First-principles data

Q: What does r2SCAN+rVV10 give for Ta2Ag (space group Fmmm, #69)?
A: The formation energy per atom is 0.15 eV atom⁻¹.

Q: What does PBEsol+SOC give for TaRhCoPt (space group Pmmm, #47) (ε_[001] = -1%, uniaxial)?
A: The calculated band-gap energy is 0.00 eV.

Q: What does HSE06 hybrid DFT give for PbAu2GeO4 (space group I222, #23)?
A: The calculated band-gap energy is 2.11 eV.

Task: estimate the DFT-LDA result for Nb3Cr5 (space group Im-3m, #229).
Answer: electronic density of states near the Fermi level (within about 0.2 eV) 0.646 states/eV per atom

Task: estimate the DFT (PBEsol) result for SrCaPt2Al6 (space group Amm2, #38).
Answer: electronic density of states near the Fermi level (within about 0.2 eV) 0.438 states/eV per atom

Task: estimate the r2SCAN meta-GGA result for CrMoSi2C4 (space group P3m1, #156) (in the unit cell of NbMoSi2C4).
Answer: net magnetization 0.22 Bohr magnetons per atom

Q: What does r2SCAN+SOC give for Au8Zn2Al (space group C2/m) (-2% biaxial strain in the (100) plane)?
A: The calculated band-gap energy is 0.00 eV.

Q: What does DFT-LDA give for ZrNb3Os (space group R3m, #160)?
A: The electronic density of states near the Fermi level (within about 0.2 eV) is 0.895 states/eV per atom.

Q: What does PBEsol+DMFT give for Co4Ga (space group I4/m, #87) (-2.4% equibiaxial strain in (001))?
A: The largest screened d-shell local moment in the paramagnetic phase is 0.549 Bohr magnetons, the largest instantaneous d-electron local moment is 1.520 Bohr magnetons and the QP mass enhancement is 1.924.

Task: estimate the DFT (PBEsol) result for Rb2CaSe2O8 (space group R-3m, #166) (in the unit cell of Rb2PbSe2O8).
Answer: electron band mass 0.50 m₀

Task: estimate the HSE06 hybrid DFT result for BeMg2SeTe2 (space group Imm2, #44) ((010) in-plane biaxial strain of +2.4%, no out-of-plane cell relaxation).
Answer: calculated band-gap energy 2.64 eV

Task: estimate the DFT (PBEsol) result for MAX-phase V2GaC (-2.4% equibiaxial strain in (10-10)).
Answer: electronic density of states near the Fermi level (within about 0.2 eV) 0.549 states/eV per atom, strain energy 18.12 meV atom⁻¹ and average of the two in-plane principal stresses (tension taken as positive) -10.71 GPa